We ran r2SCAN+rVV10 on orthorhombic As<sub>4</sub>Cs<sub>2</sub>GeZn<sub>3</sub> in C222 and found that its interband contribution to ε<sub>2</sub> at 0.5 eV is 0.85, its interband contribution to ε<sub>2</sub> at 0.75 eV is 0.72, its interband contribution to ε<sub>2</sub> at 1 eV is 0.84, its interband contribution to ε<sub>2</sub> at 1.25 eV is 1.2, its interband contribution to ε<sub>2</sub> at 1.5 eV is 1.1 and its interband contribution to ε<sub>2</sub> at 2 eV is 2.0. We ran r2SCAN+rVV10 on monoclinic K<sub>2</sub>LaPaTe<sub>4</sub> in P2/m and found that its electric field gradient (EFG) V<sub>zz</sub> at lanthanum nuclei is 1.46 ×10²¹ V/m², its La quadrupolar asymmetry parameter η<sub>Q</sub> is 0.76, its size of the La NMR quadrupolar coupling C<sub>Q</sub> is 7.29 MHz and its highest ν<sub>NQR</sub>(La) is 1.47 MHz. When tetragonal Ba<sub>2</sub>Ge<sub>4</sub>InMg<sub>3</sub> in P-4m2 is calculated with r2SCAN, the interband contribution to ε<sub>2</sub> at 0.5 eV is 6.9, the interband contribution to ε<sub>2</sub> at 0.75 eV is 8.3, the interband contribution to ε<sub>2</sub> at 1 eV is 7.5, the interband contribution to ε<sub>2</sub> at 1.25 eV is 8.4, the interband contribution to ε<sub>2</sub> at 1.5 eV is 8.3 and the interband contribution to ε<sub>2</sub> at 2 eV is 16. When CaMgAgIn in F-43m is calculated with r2SCAN, the DOS at the Fermi level is 0.48 per eV per atom.